First-principles data

hybrid DFT (HSE06) gives RbInMo2O8 (space group P-3m1) a formation energy of -1.98 eV/atom.
DFT (LDA) predicts that CdZn2S3 (space group Imm2) has a cell volume per atom of 20.1 Å^3/atom.